[RPBE//rev-vdW-DF2] reaction Sc(cyclo[C(CH2)CHCHCHCH])(MeCp)2* → Sc(MeCp)2* + cyclo[C(CH2)CHCHCHCH]* on Sc/Si-terminated ScSi(010) (axes c < a < b) (remark: this method puts whole depositions too far uphill; an adsorbate's ring lies on the surface, and has nearly left its metal): energy of reaction with all species adsorbed separately = -0.56 eV
[r2SCAN+rVV10] H/Si(110) at a coverage of one H on every top-layer Si atom, etch step (*Si)(*SiH)2Si• + ClF3(g) → (*Si)(*SiH)2SiF + ClF2(g) (the dangling bond taking F from ClF3), A_cell = 1.25 nm² (remark: not checked against measurements; other bonds change too): reaction energy ΔEr (free reactants to adsorbed products, desorption excluded) = -6.27 eV
[RPBE//rev-vdW-DF2] reaction Ni(dmap)2* + H* → Ni(dmap)* + Hdmap* on Al-terminated Ni2Al3(10-11), Hdmap: 1-dimethylamino-2-propanol, dmap: 1-dimethylamino-2-propoxide (remark: this method puts whole depositions too far uphill): energy of reaction with all species adsorbed separately = 0.49 eV
[rev-vdW-DF2] elementary step Mo(cyclo[CCHCHCHCH])* → Mo* + cyclo[CCHCHCHCH]* over Mo5Si3(110) with Si termination (remark: this method puts whole depositions too far uphill): energy of reaction with all species adsorbed separately = 1.70 eV
[r2SCAN+rVV10//rev-vdW-DF2] cleavage of Si(CH3)3(N(C(CH3)(NCH3))(CH3))* into N,N'-dimethylacetamidinate (Me-amd*) and Si(CH3)3* on Co(0001), Me-amd: N,N'-dimethylacetamidinate (remark: not checked against measurements): energy of reaction with all species adsorbed separately = -0.67 eV
[PBE0-D3(BJ) on r2SCAN+rVV10 geometries] amorphous In2O3, reaction In-O + HBr → In-Br + H-O of one molecule with one In-O bond, at one 2.06 Å bond picked for a low transition state, with the attacked In bonded to 5 O, and the leaving O to 3 In at angles of 119° and 122° to the bond (remark: the same calculation in r2SCAN+rVV10 missed its lab check on reaction energies; a learned potential made the glass; other bonds change too; the search is unsure in glasses with a metal; the molecule falls apart with no barrier; the attacked bond doesn't fully break; includes a lasting rearrangement of the glass): ΔE_rxn (vs. free molecule + empty glass, negative = favourable) = 0.05 eV
[optB88-vdW//rev-vdW-DF2] reaction AlH(CH3)2* → Al(CH3)2* + H* on Al-terminated θ-CuAl2(001) precovered with 1.1 iPr-amd per nm², 1.83 nm² cell, iPr-amd: N,N'-diisopropylacetamidinate (remark: this method puts whole depositions too far uphill): energy of reaction with all species adsorbed separately = 0.37 eV
[r2SCAN+rVV10] amorphous hydrogenated silicon-rich nitride (SiN:H) with 13 atomic percent hydrogen (simulation cell Si52N56H16), reaction Si-N + HCl → Si-Cl + H-N of one molecule with one Si-N bond, single representative site, d(Si–N) = 1.75 Å, attacked Si coordination: 1 H + 3 N, leaving N coordination: 3 Si, ∠Si–N–Si = 108° and 133° to the breaking bond (remark: this method missed its lab check on reaction energies; the glass is a bond-switching model): ΔE_rxn (vs. free molecule + empty glass, negative = favourable) = 0.11 eV
[r2SCAN+rVV10//rev-vdW-DF2] the reaction Mo(NH3)P(PF3)2* → Mo(NH3)P(PF3)* + PF3* on Mo/N-terminated β-Mo2N(001) (remark: this method puts whole depositions too far uphill): energy of reaction with all species adsorbed separately = 0.19 eV
[r2SCAN+rVV10//rev-vdW-DF2] Al(C2H5)2Cl* dissociating to Al(C2H5)Cl* + C2H5* on Al/Cu-terminated η2 CuAl(001) in the b < c < a axis convention (remark: this method puts whole depositions too far uphill): energy of reaction with all species adsorbed separately = 0.02 eV
[rev-vdW-DF2] the reaction Si3H8* → SiH3SiH2* + SiH3* on Ni/Si-terminated NiSi(111) precovered with 2.6 PF3 per nm², 1.16 nm² cell (remark: not checked against measurements; an adsorbed state may be short-lived): energy of reaction with all species adsorbed separately = -1.35 eV
[r2SCAN+rVV10//rev-vdW-DF2] Al(C2H5)2F* → Al(C2H5)2* + F* on the Al-terminated NiAl(100) surface (remark: this method puts whole depositions too far uphill): energy of reaction with all species adsorbed separately = -0.06 eV
[rev-vdW-DF2//r2SCAN+rVV10] amorphous Si2N2O with 1.7 NH2, 3.4 OH and 3.4 NH per nm², etch step (*O)Si(OH)3 + H2O(g) + H2O(g) → *OH + H2O(g) + Si(OH)4(g) (H2O breaking the last Si-O back bond, with a second H2O as the proton's relay; once the site has reacted with 2 H2O), at the Si that starts bonded to O at 1.62, O at 1.63, O at 1.63 and O at 1.68 Å, whose 1.68 Å bond breaks, 1.18 nm² cell (remark: not checked against measurements; its edge-sharing tetrahedra may be unusually reactive; one patch of a glass that a learned potential made; one site of one small amorphous model; the surface is metastable, as it has a lower form): relative energy of the separated products (separated reactants = 0) = -1.02 eV, reaction energy ΔEr (free reactants to adsorbed products, desorption excluded) = -2.20 eV, energy required to desorb both gaseous products = 1.19 eV
[HSE06-D3(BJ)//r2SCAN+rVV10] otherwise H-terminated Ge(111), reaction F* + H* → HF(g) (recombinative desorption) at two neighbouring top atoms (Ge-F and Sn-H), in-plane supercell area 1.25 nm² (remark: not checked against measurements): overall reaction energy, products separated = 1.52 eV, reaction energy to the adsorbed products, before desorption = 1.18 eV, ΔE_des of the gaseous product = 0.34 eV
[optB88-vdW//rev-vdW-DF2] reaction Ir(MeCp)(cod)* + O* → Ir(cyclo[CCH2CH2CHCHCH2CH2CH])(MeCp)* + OH* on Ir(100), cod: 1,5-cyclooctadiene (remark: this method puts whole depositions too far uphill; an adsorbate's ring lies on the surface, and has nearly left its metal): energy of reaction with all species adsorbed separately = -3.28 eV
[rev-vdW-DF2] ruthenium–ligand bond scission Ru(CH2C(CH)CH2)* → Ru* + CH2C(CH)CH2* on Al/Ru-terminated RuAl(110) (remark: this method puts whole depositions too far uphill): energy of reaction with all species adsorbed separately = 0.56 eV
[rev-vdW-DF2] cleavage of CH3OH* into CH3O* and H* on the (0001) face of ruthenium predosed with 3.1 Me-amd per square nanometre, 1.59 nm² cell, Me-amd: N,N'-dimethylacetamidinate (remark: not checked against measurements): energy of reaction with all species adsorbed separately = -0.39 eV
[RPBE//rev-vdW-DF2] decomposition of adsorbed CH3OH to adsorbed CH3 and adsorbed OH on Mo(321) with 6.3 preadsorbed I atoms per nm², slab cell with a surface area of 1.11 nm² (remark: not checked against measurements): energy of reaction with all species adsorbed separately = -1.08 eV
[ωB97M-V//r2SCAN+rVV10] CuCl (110), ligand transfer Cl* + Hacnac → acnac* + HCl (acnac = 4-iminopent-2-en-2-olate), which hands acnac to a top Cu atom (originally bonded to 3 Cl), 1.60 nm² slab cell (remark: not checked against measurements; the whole slab distorted, so it may not be the real surface): reaction energy ΔE = E(separated products) − E(separated reactants), lowest-energy surface structure found = 0.61 eV
[rev-vdW-DF2 on r2SCAN+rVV10 geometries] amorphous InGaZnO4, reaction In-O + HCl → In-Cl + H-O of one molecule with one In-O bond, at one 2.12 Å bond picked for a low transition state, with the attacked In bonded to 6 O, and the leaving O to 1 Zn and 2 In at angles of 116° and 138° to the bond (remark: the same calculation in r2SCAN+rVV10 missed its lab check on reaction energies; a learned potential made the glass; other bonds change too; the search is unsure in glasses with a metal; the molecule falls apart with no barrier): ΔE_rxn (vs. free molecule + empty glass, negative = favourable) = 0.02 eV
[r2SCAN+rVV10//rev-vdW-DF2] Pt(acac)2* + O* → Pt(acac)* + CH3C(O)2CHC(CH3)O* step on platinum (111), acac: acetylacetonate (remark: this method puts whole depositions too far uphill): energy of reaction with all species adsorbed separately = 0.88 eV
[RPBE//rev-vdW-DF2] CH3CH(CH3)O* → CH3CHCH3* + O* on the Si/Ti-terminated C54-TiSi2(131) surface (lattice parameters a < b < c) (remark: not checked against measurements): energy of reaction with all species adsorbed separately = -0.53 eV
[r2SCAN+rVV10] otherwise clean InP(110) surface, reaction AsH2* → AsH* + H* (decomposition of an adsorbed fragment; the group's H moves to a surface P atom that is three or more bonds from its site) at two bonded surface atoms (In-AsH2 and P-H), in-plane supercell area 1.47 nm² (remark: not checked against measurements): net energy change on reaction, ΔE = 0.58 eV
[rev-vdW-DF2] surface dissociation step CoH(PF3)2* + * → Co(PF3)2* + H* on Co/Si-terminated CoSi2(110) (remark: this method puts whole depositions too far uphill): energy of reaction with all species adsorbed separately = 0.08 eV